According to r2SCAN, CoPt intermetallic (space group Cmcm) has a theoretical E_gap of 0.00 eV. In the lab, CoPt (P4/mmm) shows a band gap of 0 eV (metallic, no gap).
At the HSEsol level, Ag2TeO3 (space group P2_1/c) shows a theoretical E_gap of 3.14 eV.
At the HSE06 level, In2SnO5 (indium tin oxide) (space group Pnma) shows a theoretical E_gap of 2.51 eV.
At the r2SCAN+rVV10 level, BeP2O6 (space group C2/m) shows a theoretical E_gap of 7.02 eV.
At the HSE06 level, NaBaSr4GeSe5 (space group Amm2) shows a theoretical E_gap of 1.98 eV.
According to r2SCAN+rVV10, chalcopyrite-ordered Ga2SbAs has a theoretical E_gap of 0.70 eV. In the lab, GaAs0.5Sb0.5 (alloy, F-43m) shows a band gap of 0.81 eV.
According to PBEsol, Mg5Ta4O15 (magnesium tantalum oxide) (space group P1) has a theoretical E_gap of 3.86 eV.
At the HSE06 level, BaGa2Se3S (space group Ama2) shows a theoretical E_gap of 3.00 eV.
At the HSE06 level, La8ZnGa16O35 (lanthanum zinc gallium oxide) (space group C2/m) shows a theoretical E_gap of 1.25 eV.
According to DD-r2SCANH with spin-orbit coupling, LiAc2AgO4 (lithium actinium silver oxide) (space group P4/mmm) has a theoretical E_gap of 2.60 eV.
At the PBEsol level, Zr7ReN8 (zirconium rhenium nitride) (space group Fm-3m) shows a theoretical E_gap of 0.00 eV.
According to B3LYP, PdHf18Sn5O48 (space group C2) has a theoretical E_gap of 3.74 eV.